monoclinic hafnium dioxide, La_Hf-W_Hf pair, charge -1, spin 1, about C1 symmetry, nucleus: Hf with 7 O at 1.98 to 2.35 Å, 3.46 Å from the atom with the most spin by PBEsol on HSE06 geometries => net spin on the atom (in its Voronoi cell) 0.021 electrons
zircon-type hafnium orthosilicate, point defect Co_Hf, charge -3, spin 1, about C2v symmetry, nucleus: Si with 4 O at 1.59 to 1.64 Å, 3.77 Å from the atom with the most spin, mean of 2 alike by PBEsol on HSE06 geometries => net spin on the atom (in its Voronoi cell) 0.000 electrons
4H-carborundum, point defect S_Si, 4H polytype, charge -1, spin 1/2, on the quasi-cubic site of Si, about Cs symmetry, nucleus: Si with 4 C at 1.88 to 1.89 Å, 1.88 Å from the atom with the most spin, mean of 2 alike by PBEsol on HSE06 geometries => net spin on the atom (in its Voronoi cell) 0.018 electrons
bixbyite yttrium(III) oxide, point defect Cl_O, charge -1, spin 1, about C1 symmetry, nucleus: Y with 6 O at 2.23 to 2.36 Å, 5.45 Å from the atom with the most spin by HSE06 hybrid DFT => net spin on the atom (in its Voronoi cell) 0.119 electrons, net s spin on the atom (in its PAW sphere) 0.005 electrons, net p spin on the atom (in its PAW sphere) 0.019 electrons, net d spin on the atom (in its PAW sphere) 0.055 electrons, net f spin on the atom (in its PAW sphere) 0.004 electrons
Ge (germanium), Bi_Ge-P_Ge pair, at the measured lattice, charge +1, spin 1/2, about Cs symmetry, nucleus: Bi with 3 Ge at 2.70 Å and 1 P at 2.76 Å, part of the defect, 2.76 Å from the atom with the most spin by r²SCAN on HSE06 geometries (remark: this charge is never the stable one) => net spin on the atom (in its Voronoi cell) 0.108 electrons
hexagonal lanthanum(III) oxide (#164), point defect Si_La, charge 0, spin 1/2, about Cs symmetry, nucleus: La with 7 O at 2.37 to 2.84 Å, 3.92 Å from the atom with the most spin by HSE06 hybrid DFT (remark: this charge is never the stable one; probably depends on the cell's size) => net spin on the atom (in its Voronoi cell) 0.044 electrons, net p spin on the atom (in its PAW sphere) 0.001 electrons, net d spin on the atom (in its PAW sphere) 0.018 electrons, net f spin on the atom (in its PAW sphere) 0.006 electrons
zinc blende Si0.5Ge0.5 (#216), Sn_Ge-H_i pair, an ordered alloy, charge 0, spin 1/2, about C3v symmetry, nucleus: Ge with 4 Si at 2.39 to 2.41 Å and 1 H at 2.74 Å, 3.88 Å from the atom with the most spin, mean of 3 alike by r²SCAN on HSE06 geometries (remark: this charge is never the stable one; sensitive to the k-mesh) => net spin on the atom (in its Voronoi cell) 0.029 electrons
beta-trisilicon tetranitride, point defect Ir_Si, charge 0, spin 1/2, about Cs symmetry, nucleus: Si with 4 N at 1.71 to 1.76 Å, 2.97 Å from the atom with the most spin, mean of 2 alike by r²SCAN on HSE06 geometries => net spin on the atom (in its Voronoi cell) 0.006 electrons